Calculated properties

According to r2SCAN+D3(BJ), SrV2O6 [C2/m] (+2.4% biaxial strain in the (010) plane, other dimensions held) has an elastic strain energy of 5.497 meV per atom and an average in-plane stress (tensile positive) of 2.370 GPa.
According to DFT-PBEsol, Be5STe4 [R3m] (+2% equibiaxial strain in (10-10), other strain components zero) has an elastic strain energy of 7.854 meV per atom and an average in-plane stress (tensile positive) of 2.949 GPa.
According to LAK, TiMnCoSn [F-43m] (+1.5% biaxial strain in the (001) plane) has an elastic strain energy of 7.089 meV per atom and an average in-plane stress (tensile positive) of 5.224 GPa.
According to DFT-PBEsol, HgMgO3Zn [P2/m] (+1% [001] uniaxial strain) has an elastic strain energy of 0.310 meV per atom and a tension-positive uniaxial stress of 0.895 GPa.
According to TM, Al4As4InSb [Imm2] (biaxial ε_∥ = +1.5%, (001) plane) has an elastic strain energy of 3.130 meV per atom and an average in-plane stress (tensile positive) of 1.339 GPa.
According to PET-OMat-S (machine-learned potential), Al5PBi2Sb2 [R3m] (-0.8% biaxial strain in the (0001) plane) has an elastic strain energy of 1.199 meV per atom and an average in-plane stress (tensile positive) of -0.840 GPa.
According to PBEsol+D3(BJ), O6PbSn2Sr [R3] (+0.8% [0001] uniaxial strain) has an elastic strain energy of 0.177 meV per atom and a tension-positive uniaxial stress of 0.645 GPa.
According to r2SCAN+D3(BJ), Mg2Al2S3Te2 [P-3m1] (-2.4% biaxial strain in the (0001) plane, other dimensions held) has an elastic strain energy of 11.31 meV per atom and an average in-plane stress (tensile positive) of -3.333 GPa.